Compound  Symmetry  Method  Result
Ba2Ti6O11N2  Cm  r²SCAN  second-order elastic constant C46 9.9 GPa
Cu4FeGe2S7  C2  r²SCAN and PBEsol+U  second-order elastic constant C44 51.5 GPa; second-order elastic constant C55 31.4 GPa; second-order elastic constant C66 50.6 GPa; second-order elastic constant C15 -13.3 GPa; second-order elastic constant C25 -2.4 GPa; second-order elastic constant C35 11.4 GPa
Rb₂S₂  P6̄2m  r²SCAN+rVV10 and r²SCAN  second-order elastic constant C11 32.4 GPa; second-order elastic constant C12 18.8 GPa; second-order elastic constant C13 14.4 GPa; second-order elastic constant C33 22.0 GPa; second-order elastic constant C44 11.7 GPa
SrCuF4  Cmc21  r²SCAN and HSE06  second-order elastic constant C11 152 GPa; second-order elastic constant C12 66.2 GPa; second-order elastic constant C13 67.3 GPa; second-order elastic constant C22 92.6 GPa; second-order elastic constant C23 51.6 GPa; second-order elastic constant C33 84.9 GPa
Bi₄Te₃Se₃  Cm  r²SCAN+rVV10 and r²SCAN  second-order elastic constant C46 7.5 GPa
Sn₂IF₃  C222₁  r²SCAN  second-order elastic constant C11 20.4 GPa; second-order elastic constant C12 6.6 GPa; second-order elastic constant C13 8.8 GPa; second-order elastic constant C22 18.1 GPa; second-order elastic constant C23 12.8 GPa; second-order elastic constant C33 31.4 GPa
cation-ordered wurtzite WZn₃N₄  -  r²SCAN  second-order elastic constant C44 59.3 GPa; second-order elastic constant C55 61.6 GPa; second-order elastic constant C66 63.9 GPa
Cd2GeSiP4  I-4  r²SCAN  second-order elastic constant C11 120 GPa; second-order elastic constant C12 56.2 GPa; second-order elastic constant C13 62.7 GPa; second-order elastic constant C33 104 GPa; second-order elastic constant C44 54.7 GPa; second-order elastic constant C66 51.8 GPa
V₄SiSe₄S₄  F4̄3m  r²SCAN+U and PBEsol+U  second-order elastic constant C46 0.1 GPa
Tl2MoO4  C2  r²SCAN  second-order elastic constant C46 -1.9 GPa
SnMgAg₂S₄  I4̄  r²SCAN  second-order elastic constant C16 -0.2 GPa
Cd4TeSeS2  I-42m  r²SCAN+rVV10 and r²SCAN  second-order elastic constant C11 66.6 GPa; second-order elastic constant C12 49.7 GPa; second-order elastic constant C13 49.3 GPa; second-order elastic constant C33 64.5 GPa; second-order elastic constant C44 20.8 GPa; second-order elastic constant C66 22.6 GPa
ReNa₃O₅  P3₁21  r²SCAN  second-order elastic constant C11 87.0 GPa; second-order elastic constant C12 35.4 GPa; second-order elastic constant C13 33.4 GPa; second-order elastic constant C33 76.1 GPa; second-order elastic constant C44 21.8 GPa; second-order elastic constant C14 4.1 GPa
SnAlAgTe₄  I4̄  r²SCAN+rVV10 and r²SCAN  second-order elastic constant C16 -1.0 GPa
C₃H₄AgN₃  Pna2₁  r²SCAN+rVV10 and r²SCAN  second-order elastic constant C11 71.3 GPa; second-order elastic constant C12 49.4 GPa; second-order elastic constant C13 15.5 GPa; second-order elastic constant C22 91.3 GPa; second-order elastic constant C23 16.7 GPa; second-order elastic constant C33 25.9 GPa
Cu₂TeS₃  Cc  r²SCAN  second-order elastic constant C44 23.4 GPa; second-order elastic constant C55 9.3 GPa; second-order elastic constant C66 33.3 GPa; second-order elastic constant C15 4.7 GPa; second-order elastic constant C25 -4.1 GPa; second-order elastic constant C35 -7.0 GPa
BaNiFeF7  Cc  r²SCAN+U and HSE06  second-order elastic constant C44 44.4 GPa; second-order elastic constant C55 31.6 GPa; second-order elastic constant C66 27.2 GPa; second-order elastic constant C15 2.1 GPa; second-order elastic constant C25 -0.2 GPa; second-order elastic constant C35 3.7 GPa
SnBe₂SiAs₄  I4̄  r²SCAN  second-order elastic constant C11 128 GPa; second-order elastic constant C12 49.4 GPa; second-order elastic constant C13 48.3 GPa; second-order elastic constant C33 127 GPa; second-order elastic constant C44 64.7 GPa; second-order elastic constant C66 66.3 GPa
BaMg2Al2N4  Cm  r²SCAN  second-order elastic constant C44 103 GPa; second-order elastic constant C55 106 GPa; second-order elastic constant C66 108 GPa; second-order elastic constant C15 -14.8 GPa; second-order elastic constant C25 0.0 GPa; second-order elastic constant C35 10.1 GPa
half-Heusler ScPdSb  F-43m  r²SCAN  second-order elastic constant C11 161 GPa; second-order elastic constant C12 82.9 GPa; second-order elastic constant C44 60.2 GPa
PO₂F  P2₁2₁2₁  r²SCAN+rVV10 and r²SCAN  second-order elastic constant C44 15.1 GPa; second-order elastic constant C55 26.5 GPa; second-order elastic constant C66 22.6 GPa
V₂Bi₄O₁₁  Cm  r²SCAN  second-order elastic constant C44 20.2 GPa; second-order elastic constant C55 41.2 GPa; second-order elastic constant C66 47.3 GPa; second-order elastic constant C15 13.0 GPa; second-order elastic constant C25 3.5 GPa; second-order elastic constant C35 24.7 GPa
GeO₂  Pna2₁  r²SCAN  second-order elastic constant C11 45.0 GPa; second-order elastic constant C12 12.5 GPa; second-order elastic constant C13 5.3 GPa; second-order elastic constant C22 38.8 GPa; second-order elastic constant C23 8.6 GPa; second-order elastic constant C33 52.1 GPa
I-WCu₂S₄  I4̄2m  r²SCAN+rVV10 and r²SCAN  second-order elastic constant C11 122 GPa; second-order elastic constant C12 14.4 GPa; second-order elastic constant C13 12.6 GPa; second-order elastic constant C33 27.9 GPa; second-order elastic constant C44 12.8 GPa; second-order elastic constant C66 23.4 GPa
SnCuGd₃S₇  P6₃  r²SCAN and HSE06  second-order elastic constant C11 113 GPa; second-order elastic constant C12 38.3 GPa; second-order elastic constant C13 48.5 GPa; second-order elastic constant C33 70.7 GPa; second-order elastic constant C44 32.1 GPa
Sm3MnAlS7  P63  r²SCAN and HSE06  second-order elastic constant C11 114 GPa; second-order elastic constant C12 35.9 GPa; second-order elastic constant C13 48.1 GPa; second-order elastic constant C33 85.2 GPa; second-order elastic constant C44 41.4 GPa
Y(HCO2)3  R3m  r²SCAN  second-order elastic constant C11 152 GPa; second-order elastic constant C12 80.6 GPa; second-order elastic constant C13 55.5 GPa; second-order elastic constant C33 140 GPa; second-order elastic constant C44 37.1 GPa; second-order elastic constant C14 -8.2 GPa
Ga₄Sb₃As  I4̄2m  r²SCAN+rVV10 and r²SCAN  second-order elastic constant C11 95.1 GPa; second-order elastic constant C12 42.4 GPa; second-order elastic constant C13 42.5 GPa; second-order elastic constant C33 94.9 GPa; second-order elastic constant C44 47.4 GPa; second-order elastic constant C66 47.5 GPa
Cu2CdGeSeS3  Cm  r²SCAN  second-order elastic constant C44 38.7 GPa; second-order elastic constant C55 38.2 GPa; second-order elastic constant C66 17.3 GPa; second-order elastic constant C15 -0.9 GPa; second-order elastic constant C25 0.5 GPa; second-order elastic constant C35 -0.3 GPa
W₂Se₃S  P6̄m2  r²SCAN+rVV10 and r²SCAN  second-order elastic constant C11 217 GPa; second-order elastic constant C12 46.1 GPa; second-order elastic constant C13 10.8 GPa; second-order elastic constant C33 48.7 GPa; second-order elastic constant C44 16.2 GPa
BiAl₂P  I4̄2d  r²SCAN+rVV10 and r²SCAN  second-order elastic constant C11 100 GPa; second-order elastic constant C12 48.1 GPa; second-order elastic constant C13 50.6 GPa; second-order elastic constant C33 98.2 GPa; second-order elastic constant C44 49.1 GPa; second-order elastic constant C66 46.9 GPa
C-type FeP₃O₉  -  r²SCAN+U and HSE06  second-order elastic constant C44 46.6 GPa; second-order elastic constant C55 51.7 GPa; second-order elastic constant C66 63.0 GPa; second-order elastic constant C15 -16.8 GPa; second-order elastic constant C25 -1.6 GPa; second-order elastic constant C35 1.1 GPa